DFT results

compound, system, functional, e²qQ/h for ⁶⁹Ga [MHz], net unpaired spin inside the atomic Voronoi polyhedron [electrons]
hexagonal GaN, "vacancy–O complex (V_Ga–O_N), charge -1, spin 1/2, about C1 symmetry, nucleus: Ga with 4 N at 1.95 to 1.96 Å, 3.49 Å from the atom with the most spin", PBEsol on HSE06 geometries, 2.24, -0.001